First-principles data

MACE-MPA-0 (machine-learned potential) gives Ti₂AlAg (space group P4/mmm) a formation energy from the elements of -0.16 eV atom⁻¹.